an extra Cl atom in amorphous TiSi, in one cell, at the highest saddle of the easiest endless path, with nearby atoms Ti 2.22, Ti 2.43, Si 2.53, Ti 2.75 Å away, without zero-point energy | PBEsol on rescaled r2SCAN geometries (remark: not checked against measurements; a saddle's energy may be too low, if the glass itself settled; a most stable site has a host atom moved to another place, and a lower one may have been missed; an unconverged hop may be higher; for H in metallic glasses such barriers are mostly above the measured ones; a learned potential made the glass) | diffusion activation energy: 2.35 eV
single He atom inserted into amorphous Ti₄₂Si₈N₅₀, in one cell, at the highest saddle of the easiest endless path, with nearby atoms Ti 1.96, N 2.17, N 2.25 Å away, without zero-point energy | PBEsol on rescaled r2SCAN geometries (remark: not checked against measurements; a cell of the glass isn't fully settled; the settled glass's own saddles weren't calculated, which makes the barrier unsure; a most stable site has a host atom moved to another place, and a lower one may have been missed; for H in metallic glasses such barriers are mostly above the measured ones; a learned potential made the glass) | diffusion activation energy: 1.44 eV
single C atom inserted into amorphous Ru₇₂B₂₈, in one cell, at the highest saddle of the easiest endless path, with nearby atoms Ru 1.92, Ru 1.96, Ru 2.01, Ru 2.03, Ru 2.05 Å away, without zero-point energy | RPBE on rescaled r2SCAN geometries (remark: not checked against measurements; a site's energy may be too low, if the glass itself settled; a most stable site has a host atom moved to another place, and a lower one may have been missed; for H in metallic glasses such barriers are mostly above the measured ones; a learned potential made the glass) | diffusion activation energy: 1.73 eV